Calculated properties

Crystal	Case	Method	Remark	Result
bond scission of adsorbed CNH₂ that gives CNH* and H* on rhodium (111)	-	RPBE//rev-vdW-DF2	-	barrier height from the adsorbed reactant to the transition state 1.53 eV
the reaction cyclo[C(CH2CH3)(SiI)CHCHCHCH]* → cyclo[C(CH2CH3)(Si)CHCHCHCH]* + I* on Ni-terminated δ-Ni2Si(100) (axes b < a < c)	-	optB88-vdW//rev-vdW-DF2	the same calculation in rev-vdW-DF2 missed its lab check; the top lies below the separated reactants or products	barrier height from the adsorbed reactant to the transition state -0.01 eV
bond scission of adsorbed CH₃CH₂CH₂CH that gives CH₃CH₂CH₂C* and H* on iridium (111)	-	optB88-vdW//rev-vdW-DF2	the same calculation in rev-vdW-DF2 missed its lab check; the saddle is mainly another motion than the bond's breaking	barrier height from the adsorbed reactant to the transition state 0.09 eV
SiH₄* → SiH₃* + H* on Mo(110) precovered with 6.2 Br/nm²	simulation cell of 1.12 nm² in the surface plane	r²SCAN+rVV10//rev-vdW-DF2	the same calculation in rev-vdW-DF2 missed its lab check on clean surfaces' barriers; an adsorbed state may be short-lived; it may split as it lands	barrier height from the adsorbed reactant to the transition state 0.08 eV
NH₂* decomposition to NH* + H* on the Si termination of C49-TiSi₂(021) in the a < c < b cell setting	-	r²SCAN+rVV10//rev-vdW-DF2	the same calculation in rev-vdW-DF2 missed its lab check	barrier height from the adsorbed reactant to the transition state 1.31 eV
SiHCl₃_ads → SiCl₃_ads + H_ads on silicon-terminated NbSi₂(101̄2)	-	optB88-vdW//rev-vdW-DF2	the same calculation in rev-vdW-DF2 missed its lab check; the saddle is mainly another motion than the bond's breaking	barrier height from the adsorbed reactant to the transition state 0.21 eV; ETS relative to the gas-phase reactant -0.30 eV
the reaction CCHCHCHCC* → CCHCHCHC* + C* on Al/Sc-terminated Al3Sc(111)	-	optB88-vdW//rev-vdW-DF2	the same calculation in rev-vdW-DF2 missed its lab check	barrier height from the adsorbed reactant to the transition state 0.60 eV
the reaction Ru(C6H6)(chd)* → Ru(cyclo[CH2CHCHCHCHCH])(C6H6)* + H* on Ru(0001) precovered with 1.3 chd per nm²	1.59 nm² cell, chd: 1,3-cyclohexadiene	optB88-vdW//rev-vdW-DF2	the same calculation in rev-vdW-DF2 missed its lab check on clean surfaces' barriers; the search may have missed a lower arrangement of the layer	barrier height from the adsorbed reactant to the transition state 0.85 eV; difference in gas-referenced transition-state energy between the covered and clean surfaces (covered − clean) 0.12 eV
breakdown of Ti(NH₂)(HI)I₂ already adsorbed on N/Ti-terminated TiN(100) into Ti(NH₂)I₂* and HI*	-	r²SCAN+rVV10//rev-vdW-DF2	the same calculation in rev-vdW-DF2 missed its lab check; a bond is so stretched that an adsorbate may be little more than its pieces; the path may not begin at the reactant's pose; the top lies below the separated reactants or products	barrier height from the adsorbed reactant to the transition state 0.17 eV
MoBr₄_ads → MoBr₃_ads + Br_ads on silicon-terminated Mo₃Si(110)	-	r²SCAN+rVV10//rev-vdW-DF2	the same calculation in rev-vdW-DF2 missed its lab check; it probably has a faster way to split	barrier height from the adsorbed reactant to the transition state 0.17 eV; ETS relative to the gas-phase reactant -3.16 eV
surface reaction SiN(ads) → N(ads) + Si(ads) on Al/Ni-terminated NiAl(110)	-	rev-vdW-DF2	this method missed its lab check	barrier height from the adsorbed reactant to the transition state 1.02 eV
bond scission of adsorbed CH₃CHOH that gives CH₃CHO* and H* on tungsten (110)	-	optB88-vdW//rev-vdW-DF2	the same calculation in rev-vdW-DF2 missed its lab check	barrier height from the adsorbed reactant to the transition state 0.62 eV
decomposition SiH₂I* → SiH₂* + I* over Si-terminated IrSi(011), indexed with b < a < c	-	optB88-vdW//rev-vdW-DF2	the same calculation in rev-vdW-DF2 missed its lab check	barrier height from the adsorbed reactant to the transition state 0.08 eV
elementary step CHCHC(O)CHCCHC* + * → CCHCCHCO* + C₂H₂* on Ni(111)	-	optB88-vdW//rev-vdW-DF2	the same calculation in rev-vdW-DF2 missed its lab check	barrier height from the adsorbed reactant to the transition state 0.62 eV
CH₃CH₂C* → CH₃CHC* + H* on the Mo/N-terminated β-Mo₂N(001) surface	-	r²SCAN+rVV10//rev-vdW-DF2	the same calculation in rev-vdW-DF2 missed its lab check	barrier height from the adsorbed reactant to the transition state 0.37 eV
HCO_ads → CO_ads + H_ads on silicon-terminated NiSi₂(111)	-	optB88-vdW//rev-vdW-DF2	the same calculation in rev-vdW-DF2 missed its lab check	barrier height from the adsorbed reactant to the transition state 0.89 eV